PET-OMat-S (machine-learned potential) predicts that Ba2TiSnO6 (No. 123) ([110] axis strained uniaxially by +1.5%) has a strain energy of 2.265 meV/atom and a uniaxial stress (tension positive) of 3.444 GPa.
SevenNet-0 (machine-learned potential) gives ThIr2Si2 (No. 129) ((001)-plane biaxial strain: +3%) a strain energy of 14.56 meV/atom and a mean biaxial stress (tension positive) of 4.127 GPa.
PBE+D3(BJ) predicts that InGa7Te3Se5 (No. 156) (strained +1.12% in shear between [11-20] and [0001]) has a strain energy of 0.101 meV/atom and a shear stress component of 0.106 GPa.
PET-OMAD-S (machine-learned potential) gives Hf3ZrO8 (P-42m) (-0.75% biaxial strain in the (001) plane) a strain energy of 2.171 meV/atom and a mean biaxial stress (tension positive) of -4.300 GPa.
CHGNet 0.3.0 (machine-learned potential) predicts that wurtzite gallium phosphide ([11-20] axis strained uniaxially by +2.4%) has a strain energy of 1.884 meV/atom and a uniaxial stress (tension positive) of 1.229 GPa.
PBE+D3 predicts that alpha-tin monoxide (under biaxial strain of +3.6% in the (001) plane, other dimensions fixed) has a strain energy of 21.66 meV/atom and a mean biaxial stress (tension positive) of 4.815 GPa.
PET-OMat-S (machine-learned potential) gives gamma-Nb4N3 ((110)-plane biaxial strain: +0.75%) a strain energy of 2.015 meV/atom and a mean biaxial stress (tension positive) of 3.366 GPa.
PET-OMat-S (machine-learned potential) predicts that HfTi2Ni2Si3 (Pm) (+3% biaxial strain in the (001) plane) has a strain energy of 11.20 meV/atom and a mean biaxial stress (tension positive) of 3.830 GPa.
RPBE predicts that Ba3Ti2SnO9 (Cmm2) (+2.4% uniaxial strain along [010]) has a strain energy of 5.650 meV/atom and a uniaxial stress (tension positive) of 5.117 GPa.
MACE-MPA-0 (machine-learned potential) predicts that In2Ga2P3Sb (No. 38) ([100] axis strained by -2.4%, remaining dimensions unchanged) has a strain energy of 5.016 meV/atom and a uniaxial stress (tension positive) of -2.638 GPa.
GGA-PBE predicts that In3AlN4 (No. 160) ((0001)-plane biaxial strain: +1.6%) has a strain energy of 6.044 meV/atom and a mean biaxial stress (tension positive) of 4.162 GPa.
GGA-PBEsol predicts that HgZnS2 (No. 156) ((0001)-plane biaxial strain: -2.4%) has a strain energy of 8.933 meV/atom and a mean biaxial stress (tension positive) of -2.631 GPa.
PET-OMat-S (machine-learned potential) predicts that SRO (SrRuO3) (No. 140) ([110] axis strained uniaxially by +2%) has a strain energy of 3.084 meV/atom and a uniaxial stress (tension positive) of 3.787 GPa.
GGA-PBE predicts that Hg3ZnCdSeTe4 (No. 8) ((010)-plane biaxial strain: +0.8%) has a strain energy of 0.815 meV/atom and a mean biaxial stress (tension positive) of 0.520 GPa.
GGA-PBEsol gives CsCuO2 (No. 63) (under biaxial strain of +1.5% in the (001) plane, other dimensions fixed) a strain energy of 1.512 meV/atom and a mean biaxial stress (tension positive) of 0.944 GPa.
PET-MAD-S 1.6 (machine-learned potential) gives Hf2PtNiGe2 (P-4m2) (-1% biaxial strain in the (001) plane) a strain energy of 2.307 meV/atom and a mean biaxial stress (tension positive) of -2.085 GPa.
MACE-MPA-0+D3(BJ) (machine-learned potential) gives MgCd2SeTe2 (No. 8) ([010] axis strained by +3%, remaining dimensions unchanged) a strain energy of 5.349 meV/atom and a uniaxial stress (tension positive) of 1.731 GPa.
PBE+D4+SOC gives Hg2STe (P-4m2) (+1.5% uniaxial strain along [001]) a strain energy of 0.431 meV/atom and a uniaxial stress (tension positive) of 0.323 GPa.
PET-OMAD-S (machine-learned potential) predicts that Ru2CTe (No. 31) ((001)-plane biaxial strain: -0.8%) has a strain energy of 1.262 meV/atom and a mean biaxial stress (tension positive) of -1.628 GPa.
GGA-PBE gives HfZr4N5 (No. 166) ([0001] axis strained uniaxially by +3%) (remark: doubtful) a strain energy of 9.937 meV/atom.
PET-OMat-S (machine-learned potential) predicts that HfSnS3O (No. 8) ([010] axis strained uniaxially by +3.6%) has a strain energy of 9.227 meV/atom and a uniaxial stress (tension positive) of 3.861 GPa.
GGA-PBEsol predicts that VCoSi (No. 62) ((001)-plane biaxial strain: +3%) has a strain energy of 24.47 meV/atom and a mean biaxial stress (tension positive) of 10.71 GPa.
SevenNet-l3i5 (machine-learned potential) predicts that CuIn2Al3O8 (No. 8) ((001)-plane biaxial strain: -1.6%) has a strain energy of 4.171 meV/atom and a mean biaxial stress (tension positive) of -3.657 GPa.
GGA-PBEsol gives a 2D form of CdPb5O6 (uniaxially strained in-plane by -0.5%, normal to a shortest lattice vector) a strain energy of 0.056 meV/atom and a 2D uniaxial stress σ (positive in tension) of -0.054 N/m.